{"compound": "a-SiO2 with a surface OH coverage of 4.1 per nm²", "system": "reaction O-H* + Mo(C6H6)2 → O-Mo(C6H6)(C6H6·H)* at a full inhibitor layer of bis(dimethylamino)dimethylsilane (bound by SiMe2(NMe2)2 + H* → SiC4H12N* + C2H7N; 2.1 per nm²), A = 1.45 nm², P = 10 Pa", "method": "transition-state theory on HSE06-D3(BJ)//r2SCAN+rVV10", "remark": "not checked against measurements; one patch of a glass that a learned potential made; the slab has a lower form; with estimated vibrations", "log10 of the forward rate constant from the adsorbed state (s⁻¹) at 250 °C": -12.6}
{"compound": "amorphous HfO2 with 6.7 OH per nm²", "system": "reaction O-[C3H9Si]* + HfCp2Cl2 → O-Hf(C5H5)2Cl* + [C3H9Si]Cl (HfCp2Cl2 = dichlorobis(cyclopentadienyl)hafnium) at a full inhibitor layer of (dimethylamino)trimethylsilane (bound by SiMe3(NMe2) + H* → SiC3H9* + C2H7N; 2.5 per nm²), 1.19 nm² cell, gas at 10 Pa", "method": "transition-state theory on ωB97M-V//r2SCAN+rVV10", "remark": "not checked against measurements; a higher saddle may lie on the way; an unconfirmed saddle; one patch of a glass that a learned potential made; with estimated vibrations", "log10 of the forward rate constant from the adsorbed state (s⁻¹) at 250 °C": -18.7}
{"compound": "a-Si3N4 surface bearing 4.3 NH2 groups and 4.3 NH groups per nm²", "system": "reaction N-H* + HfCl4 → N-HfCl3* + HCl at a full inhibitor layer of butyltrihydroxysilane (bound by Si(nBu)(OH)3 + NH2* → SiC4H11O3* + NH3; 3.4 per nm²), less one molecule per cell,, A = 1.16 nm², P = 10 Pa", "method": "transition-state theory on rev-vdW-DF2//r2SCAN+rVV10", "remark": "not checked against measurements; an unconfirmed saddle; its edge-sharing tetrahedra may be unusually reactive; one patch of a glass that a learned potential made; the reference layer relaxed to a lower form; the slab has a lower form; with estimated vibrations", "log10 of the forward rate constant from the adsorbed state (s⁻¹) at 250 °C": -3.3}
{"compound": "Ru(0001) slab carrying a complete H adlayer in the fcc hollows", "system": "reaction BuSH → SH* + C4H9* (BuSH = butanethiol), A = 1.01 nm², P = 10 Pa", "method": "transition-state theory on rev-vdW-DF2//r2SCAN+rVV10", "remark": "this method missed its lab check on sticking probabilities; with estimated vibrations", "log10 of the forward rate constant from the adsorbed state (s⁻¹) at 250 °C": -3.0}
{"compound": "amorphous Al2O3 with 7.2 OH per nm²", "system": "reaction O-H* + RuO4 → O-RuO3(OH)*, 1.11 nm² cell, gas at 10 Pa", "method": "transition-state theory on optB88-vdW//r2SCAN+rVV10", "remark": "r2SCAN+rVV10 missed its lab check on sticking probabilities; includes a surface proton's move; one patch of a glass that a learned potential made; other bonds change too; the slab has a lower form; with estimated vibrations", "log10 of the forward rate constant from the adsorbed state (s⁻¹) at 250 °C": 0.7}
{"compound": "bare TiN(100)", "system": "reaction [C5H7O2]* + Mo(NtBu)2(NMe2)2 → NMe2* + [C5H7O2]Mo(NtBu)2(NMe2)* (Mo(NtBu)2(NMe2)2 = bis(tert-butylimido)bis(dimethylamido)molybdenum) at a full inhibitor layer of acetylacetone (enol) (bound by Hacac → C5H7O2* + ½ H2; 3.4 per nm²), less one molecule per cell,, 1.78 nm² cell, gas at 10 Pa", "method": "transition-state theory on rev-vdW-DF2//r2SCAN+rVV10", "remark": "not checked against measurements; an unconfirmed saddle; with estimated vibrations", "log10 of the forward rate constant from the adsorbed state (s⁻¹) at 250 °C": -20.1}
{"compound": "wz-CoO(0001) with 5.7 bridging OH nm⁻², as a model of the native oxide on cobalt", "system": "reaction O-H* + Ru(EtCp)2 → O-Ru(EtCp)* + EtCpH (Ru(EtCp)2 = bis(ethylcyclopentadienyl)ruthenium) at a full inhibitor layer of aniline (bound by aniline + OH* → C6H6N* + H2O; 3.6 per nm²), A = 1.40 nm², P = 10 Pa", "method": "transition-state theory on HSE06-D3(BJ)//r2SCAN+rVV10", "remark": "not checked against measurements; a higher saddle may lie on the way; an unconfirmed saddle; other bonds change too; with estimated vibrations", "log10 of the forward rate constant from the adsorbed state (s⁻¹) at 250 °C": -21.2}